Compound	Space group	System	Functional	Bulk modulus [GPa]
cubic GeHfOs₂	Fm3̄m	spin polarisation off	r2SCAN meta-GGA	254
triclinic O₆Si₂V	P1̄	-	r2SCAN+rVV10	48
Ce6GdTh	I4mm	-	r2SCAN meta-GGA	17
orthorhombic AgAsCs₂	Cmcm	-	r2SCAN meta-GGA	18
hexagonal B₂BaPt₃	P6/mmm	-	r2SCAN meta-GGA	180
cubic nickel monoboride (NiB)	P2₁3	-	r2SCAN meta-GGA	255
ThSbI	Pnma	no spin	r2SCAN+rVV10	51
beta-thallium triborate	-	-	r2SCAN+rVV10	34